First-principles data

Within r2SCAN+rVV10, the reaction Si-H* + Ru(tmm)(CO)3 → Si-Ru(CO)3(tmm·H)* (Ru(tmm)(CO)3 = tricarbonyl(trimethylenemethane)ruthenium) on Si(100)-(2×1), with one H on each dimer atom (1.18 nm² cell) (remark: this method missed its lab check on barriers; from a constrained structure, not a true saddle) is found to have an activation barrier (from the adsorbed state) of 1.58 eV and a transition-state energy (relative to the separated reactants) of 1.19 eV. Within HSE06-D3(BJ)//r2SCAN+rVV10, the reaction SiCl2* → SiCl* + Cl* (decomposition of an adsorbed fragment; the group's Cl moves to a surface Ge atom that is two bonds from its site) bridging the two atoms of one dimer (Ge and Ge) on otherwise clean Si(001)-2×1, with its top layer of Ge (2.36 nm² cell) (remark: r2SCAN+rVV10 missed its lab check on barriers) is found to have an activation barrier of 0.93 eV and a reverse barrier of 0.47 eV. Within rev-vdW-DF2//r2SCAN+rVV10, the reaction SiMe3(NMe2) → SiMe3* + NMe2* (SiMe3(NMe2) = (dimethylamino)trimethylsilane) on OH-terminated wurtzite ZnO(0001) with a bridging hydroxyl density of 5.6 nm⁻² (1.08 nm² periodic slab model) (remark: r2SCAN+rVV10 missed its lab check on barriers; includes a rearrangement of the surface; the polar slab has an unscreened field; the saddle may be that of another motion) is found to have an activation barrier (from the adsorbed state) of 0.51 eV. The reaction O-H* + ZrCl4 → O-ZrCl3* + HCl on amorphous SiO2 surface bearing 4.1 OH groups per nm² (1.45 nm² periodic slab model) was studied in rev-vdW-DF2//r2SCAN+rVV10 (remark: r2SCAN+rVV10 missed its lab check on barriers; one patch of a glass that a learned potential made; the slab has a lower form), where its activation barrier (from the adsorbed state) equals 0.58 eV and its transition-state energy (relative to the separated reactants) equals -0.46 eV.